Calculated properties

Task: estimate the r²SCAN result for Hf2CAs [P6_3/mmc].
Answer: density of states within about 0.2 eV of the Fermi level 0.425 states/eV per atom, shear modulus (Hill average) 119.6 GPa, Young's modulus (Hill average) 293.9 GPa, elastic constant C11 298.6 GPa, elastic constant C12 94.17 GPa and elastic constant C13 126.5 GPa

Task: estimate the LDA result for Sb2SO6 [Ccce].
Answer: hole mass (harmonic mean over directions) 1.085 m_e

Task: estimate the MEAM (force field) result for Mn5Fe [Amm2] (remark: without LO-TO splitting).
Answer: highest zone-center phonon 239 cm⁻¹

Q: What does r2SCAN+D3(BJ) give for C3H5N3O8 [Cmc2_1] ((001) in-plane biaxial strain of -1.5%) (remark: doubtful)?
A: The electron effective mass is 6.32 electron masses.